First-principles data

Formula & Space group & System & Method & Diffusion barrier for interstitial H [eV] \\
\hline
Sr3CaSnO6 & R-3c & ion: H, by: interstitial, directions: 1 & r2SCAN (on a learned potential's structures, which DFT didn't relax again where its forces were small, with any size correction from that potential's own relaxations) & 0.43 \\